Computed values

a (110)-oriented B8FeMn surface (P2/m) (5.0 Å thin film) was studied in PBE, where its DOS within ~0.2 eV of EF equals 0.206 states/eV per atom, its spin polarization near EF equals 1.49 % and its maximum local spin moment equals 0.520 Bohr magnetons.

Within LDA, the (110) surface of MgCuSn (F-43m) (8.7 Å film) (remark: doubtful) is found to have a DOS within ~0.2 eV of EF of 0.538 states/eV per atom.

Within MS2, bcc tantalum is found to have a DOS within ~0.2 eV of EF of 1.346 states/eV per atom and a Fermi-surface average of vF of 5.902 10⁵ m/s.

Within PBE, a (100)-oriented slab of Ni3Pt2 (thickness ≈ 8 Å, indexed as {211} in the underlying cubic cell, Au substituted for the outermost Pt) is found to have a DOS within ~0.2 eV of EF of 1.584 states/eV per atom, a spin polarization near EF of -76.65 % and a maximum local spin moment of 0.832 Bohr magnetons.